Calculated properties

| Formula | Case | Functional | Remark | Forward energy barrier [eV] | Reverse reaction barrier [eV] | Reaction energy [eV] |
|---|---|---|---|---|---|---|
| Si dangling bond back-bonded to three O atoms near the Si(001)/SiO2 interface, model 3 | 3.6 Å into the amorphous SiO2 from interface 2, total charge 0, reaction: Si• + H2S → Si-SH + H | r2SCAN+rVV10 | one path at one site in one model; not checked against measurements | 0.15 | 0.08 | 0.06 |
| near-interface O vacancy in SiO2/4H-SiC(11-20) | 5.0 Å into the amorphous SiO2 from interface 1, total charge 0, reaction: Si-Si + H2 → Si-H + H-Si | HISS | one path at one site in one model; not checked against measurements | 1.96 | 3.42 | -1.46 |